[RPBE] molybdenum(IV) sulfide, free-standing 2D crystal: E_vac − E_CBM = 4.19 eV
[DFT (PBEsol)] AlB₃P₂As₂ in R3m, no. 160, point defect Al_As× (4-fold site), simulation box of 32 atoms: calculated energy separation between the highest filled and lowest empty states = 0.000 eV
[PBE0@PBE] SnMg₄GeSi₂N₈ in P1, no. 1, point defect Ge_Si× (site 1 of 2), simulation box of 32 atoms: calculated largest spacing between adjacent energy levels near the Fermi level = 4.822 eV, calculated energy separation between the highest filled and lowest empty states = 4.822 eV
[DFT (PBEsol)] ZrSiO4 in I41/amd, (100) surface, 9.9 Å film: E_vac − E_CBM = 3.25 eV
[DFT (PBEsol)] zirconium mononitride(10-10) slab in P6₃/mmc, no. 194, film thickness 8.2 Å: surface formation energy = 2.37 J/m^2
[PW91] AlSb in I-4m2, (100) surface, 5.5 Å film (remark: doubtful: it includes the strain energy of another functional's geometry): surface formation energy = 0.21 J/m^2
[DFT (r2SCAN)] Al₂InP₃(11-20) slab in P3m1, no. 156, film thickness 8.0 Å: E_vac − E_CBM = 4.07 eV
[DFT (PBEsol)] NaCl-type scandium monobismuthide(110) slab, film thickness 12.6 Å: DOS near EF (about ±0.2 eV) = 0.336 states/eV per atom